Simulation summary

According to HSE06 ΔSCF on r2SCAN geometries, a Zn atom (neighbours O at 1.93, 1.95, 1.99 and 2.12 Å; nearest metal Ga at 3.22 Å) in amorphous InGaZnO4 (cooled at 270 K/ps) (defect-free, quenched sample 7) (remark: not checked against measurements; a learned potential made the glass) has a core-level Zn 2p binding-energy shift (relative to its element's mean in the defect-free film) of -0.32 eV.